{"compound": "(10-10) surface of wurtzite ZnO with 1.5 HCl per nm² adsorbed on the bare surface", "system": "cell area 1.34 nm²", "method": "r²SCAN+rVV10", "mean QTAIM (Bader) atomic charge of added H bonded to 1 O [e]": 0.61, "d_H-O (avg.), added H bound to 1 O [Å]": 0.984}
{"compound": "free-standing (001) slab of monoclinic (P21/c) Hf0.5Zr0.5O2 with 2 cation layers", "system": "ordering: alternating Hf/Zr planes, in-plane lattice: relaxed, areas: as cut, adsorbates: none", "method": "r²SCAN+rVV10", "remark": "not checked against measurements; the film left that phase as it relaxed, and what it became depends on the search", "surface excess energy per unit area relative to the parent crystal, averaged over both sides [J m-2]": 1.063, "ΔE_tot w.r.t. the bulk P21/c phase [meV per cation]": 883.1, "magnitude of the vacuum-level step across the film [eV]": 0.00}
{"compound": "gaseous AlH2(NMe3)", "system": "name: dihydrido(trimethylamine)aluminium", "method": "r²SCAN-D4//ωB97X-D3(BJ)", "remark": "not checked against measurements", "vertical ionization potential [eV]": 6.28, "adiabatic ionization energy (AIE) [eV]": 5.38, "adiabatic electron affinity (AEA) [eV]": 0.13, "anion VDE [eV]": 0.50}
{"compound": "bare W(110)", "system": "reaction [C4H10O3P]* + Mo(CO)6 → [C4H10O3P]Mo(CO)5* + CO at a full inhibitor layer of butylphosphonic acid (bound by BuPO3H2 → PC4H10O3* + ½ H2; 5.4 per nm²), less one molecule per cell,, 1.48 nm² cell, gas at 10 Pa", "method": "transition-state theory on rev-vdW-DF2//r²SCAN+rVV10", "remark": "not checked against measurements; a higher saddle may lie on the way; from a constrained structure, not a true saddle; the reference layer relaxed to a lower form; with estimated vibrations", "Arrhenius activation energy referenced to the adsorbed state at 250 °C [eV]": 1.84, "log10 k_fwd (k_fwd in s⁻¹, adsorbed reactant) at 250 °C": -7.7, "log10 of the fraction of impinging molecules that react at 250 °C": -22.5}
{"compound": "the gas-phase dissociative ionization e⁻ + Si(NH2)3 → Si(NH2)2⁺ + NH2 + 2 e⁻", "method": "r²SCAN-D4//ωB97X-D3(BJ)", "remark": "not checked against measurements", "reaction threshold energy from thermochemistry at 0 K [eV]": 10.48}
{"compound": "gaseous Pt(OH)", "system": "name: hydroxoplatinum", "method": "ωB97X-D3(BJ)", "harmonic wave number ν̃ of vibration 1 of 3 in order of increasing energy [cm^-1]": 577, "harmonic wave number ν̃ of vibration 2 of 3 in order of increasing energy [cm^-1]": 927, "harmonic wave number ν̃ of vibration 3 of 3 in order of increasing energy [cm^-1]": 3798}
{"compound": "conversion of adsorbed CH3 and adsorbed oxygen into adsorbed CH2 and adsorbed OH on Rh(211)", "method": "rev-vdW-DF2", "d(C–H) at the transition state for the bond being cleaved [Å]": 1.35, "d(H–O) at the transition state for the incipient bond [Å]": 1.29, "ν_imag of the transition state (magnitude, slab frozen) [cm^-1]": 1446, "q_Bader(ads) at the TS [e]": -0.81, "zero-point vibrational energy correction to the forward reaction barrier [eV]": -0.16}
{"compound": "In-Ga-O in the amorphous phase (In:Ga at. ratio 3:1)", "system": "In atom (bonded to 5 O at 2.09 to 2.32 Å), quenched sample no. 4, free of defects", "method": "HSE06 on r²SCAN geometries", "remark": "such values missed their lab check, which had only other elements; a learned potential made the glass", "quadrupole coupling constant C_Q of ¹¹⁵In [MHz]": -139}